[r2SCAN meta-GGA] FePd2Cu2 in C2/m: shear modulus = 52.7 GPa, elastic modulus = 143 GPa, Poisson's ratio = 0.36, ρ = 10 g/cm^3, B = 173 GPa, elastic anisotropy index Aᵁ = 2.3
[r2SCAN meta-GGA] tetragonal Mg3TiPd4 in P4/mmm, tetragonal: bulk elastic modulus = 104 GPa
[r2SCAN meta-GGA] tetragonal CaMnCuC in P4/nmm, tetragonal: d ln M/d ln V = 0.65, B = 87.9 GPa
[r2SCAN meta-GGA] monoclinic TlPaSiO5 in C2/c, monoclinic: electron band mass = 41.00 m_0